First-principles data

Sr$_2$MnHfS$_5$ (strontium manganese hafnium sulfide) (#36); DFT-r2SCAN; spacing between the uppermost valence band and the next one of like spin 0.00 eV
LaCuF$_6$ (lanthanum copper fluoride) (#148); DFT-r2SCAN; spacing between the uppermost valence band and the next one of like spin 0.00 eV
Ba$_2$ScNpO$_6$ (barium scandium neptunium oxide) (#225); DFT-r2SCAN; spacing between the uppermost valence band and the next one of like spin 0.69 eV
MgFeGe$_2$O$_6$ (#15); r2SCAN+U; spacing between the uppermost valence band and the next one of like spin 0.20 eV